Calculated properties

WC run on mercury telluride (HgTe) (F-43m), Bi_Te, 25% Bi (remark: doubtful) finished: total spin magnetic moment of the cell = 0.197 μB, largest on-site spin moment = 0.028 μB
DFT (r2SCAN) run on C40 chromium disilicide (P6222), Cr_Si^0, 27-atom cell finished: total spin magnetic moment of the cell = 2 μB, largest on-site spin moment = 2.671 μB
DFT (LDA) run on In2Ga3YN6 (P3m1), C_N (site 1 of 6), 16.7% C (remark: doubtful) finished: total spin magnetic moment of the cell = 0.210 μB, largest on-site spin moment = 0.062 μB
RPBE run on SiC2N4 (Pn-3m), B_C, 1 in 8 finished: total spin magnetic moment of the cell = 0.979 μB, largest on-site spin moment = 0.352 μB
DFT-PBEsol run on Cu4O3 (I41/amd), V_Cu^0 (2-fold site), 28-atom cell (remark: doubtful) finished: total spin magnetic moment of the cell = 0.085 μB
hybrid DFT (HSE06) run on Na2TaNbO6 (R3), Cd substituting for Na (site 2 of 2), 1 in 6 (remark: doubtful) finished: total spin magnetic moment of the cell = 0.333 μB, largest on-site spin moment = 0.110 μB
hybrid DFT (HSE06) run on Bi3Te2Se (P3m1), Br_Se (site 1 of 2), 1 in 6 (remark: doubtful) finished: total spin magnetic moment of the cell = 0.500 μB, largest on-site spin moment = 0.102 μB
WC run on ordered Sn0.5Si0.5O2 (P21), N_O (site 7 of 8), 1 in 16 finished: total spin magnetic moment of the cell = 1 μB, largest on-site spin moment = 0.291 μB